Q: What does ωB97M-V//ωB97X-D3(BJ) give for the gas-phase dissociation SiH2(OiPr)⁺ → SiH2⁺ + OiPr (remark: not checked against measurements)?
A: The dissociation energy at 0 K is 6.01 eV.

Task: estimate the ωB97M-V//ωB97X-D3(BJ) result for the gas-phase dissociation Mo(NMe2)2⁺ → Mo(NMe2)⁺ + NMe2 (remark: not checked against measurements).
Answer: dissociation energy at 0 K 3.41 eV

Q: What does ωB97M-V//ωB97X-D3(BJ) give for the gas-phase dissociation Ir(SiH3)⁺ (rearranged) → Ir + SiH3⁺ (remark: not checked against measurements)?
A: The dissociation energy at 0 K is 3.92 eV.

Task: estimate the ωB97M-V//ωB97X-D3(BJ) result for the gas-phase dissociation Ge(allyl)2⁺ → Ge(allyl)⁺ + allyl (remark: not checked against measurements).
Answer: dissociation energy at 0 K 1.10 eV

Task: estimate the ωB97M-V//ωB97X-D3(BJ) result for the gas-phase dissociation SiHClBrI⁺ → SiClBrI⁺ + H (remark: not checked against measurements).
Answer: dissociation energy at 0 K 1.49 eV

Task: estimate the ωB97M-V//ωB97X-D3(BJ) result for the gas-phase dissociation Zr(NH2)3(NMe2)⁺ → Zr(NH2)3 + NMe2⁺ (remark: not checked against measurements; a ground state's spin is unsure; the ion is taken intact, though it has a lower isomer).
Answer: dissociation energy at 0 K 5.45 eV

Q: What does ωB97M-V//ωB97X-D3(BJ) give for the gas-phase dissociation GaClBr2⁺ → GaBr2 + Cl⁺ (remark: not checked against measurements)?
A: The dissociation energy at 0 K is 6.51 eV.

Q: What does ωB97M-V//ωB97X-D3(BJ) give for the gas-phase dissociation SiH2(OtBu)⁻ → SiH(OtBu)⁻ + H (remark: not checked against measurements)?
A: The dissociation energy at 0 K is 3.25 eV.